Computed values

Calculations on MgRu2O5 (space group C2/m) with DFT (r2SCAN) yield a formation energy per atom of -1.59 eV atom⁻¹. Calculations on ScNiCuGa (space group No. 216) with DFT (r2SCAN) yield a formation energy per atom of -0.46 eV atom⁻¹. With r²SCAN+rVV10, we obtain for Sc₇Zr₃S₁₂ (space group No. 147) a formation energy per atom of -2.06 eV atom⁻¹. With DFT (r2SCAN), we obtain for Sc₃Ag (space group No. 140) a formation energy per atom of -0.14 eV atom⁻¹. Measurements on V2O4 (P21/c) find a formation enthalpy of -342 kcal/mol, or -2.47 eV/atom (298 K). With r²SCAN+U, we obtain for paramontroseite vanadium dioxide a formation energy per atom of -2.41 eV atom⁻¹. Calculations on MnInO(AsO₄) (space group No. 15) with DFT (r2SCAN) yield a formation energy per atom of -1.68 eV atom⁻¹. With DFT (r2SCAN), we obtain for Ca₁₀Ti₃O₁₆ (space group No. 166) (no spin) a formation energy per atom of -3.31 eV atom⁻¹. With DFT (r2SCAN), we obtain for Ag2ZnSiS4 (space group I-4) a formation energy per atom of -0.62 eV atom⁻¹. With r²SCAN+rVV10, we obtain for strontium telluride (SrTe) (space group No. 129) a formation energy per atom of -1.80 eV atom⁻¹. In the lab, MnTiO3 (pyrophanite, R-3) shows a formation enthalpy of -1358.6 kJ/mol (298.15 K). With r²SCAN+U, we obtain for MnTiO3 (space group R3c) a formation energy per atom of -2.80 eV atom⁻¹. With r²SCAN+rVV10, we obtain for Rh₂ZrS₅ (space group No. 2) a formation energy per atom of -0.88 eV atom⁻¹. Calculations on MgWMo₂Se₆ (space group No. 2) with r²SCAN+rVV10 yield a formation energy per atom of -0.73 eV atom⁻¹. With DFT (r2SCAN), we obtain for KTiO₂ (space group No. 166) a formation energy per atom of -2.59 eV atom⁻¹. Calculations on PoTeSe (space group No. 31) with rev-vdW-DF2 yield a formation energy per atom of 0.01 eV atom⁻¹. Calculations on MnFePd₂ (space group No. 65) with DFT (r2SCAN) yield a formation energy per atom of -0.27 eV atom⁻¹. With DFT (r2SCAN), we obtain for Rh2As (space group P4/nmm) a formation energy per atom of -0.36 eV atom⁻¹.